| Compound | Functional | Remark | net magnetization [μB per atom] |
|---|---|---|---|
| PbO-type ferrous telluride | rVV10 | in its own antiferromagnetic order | 0.00 |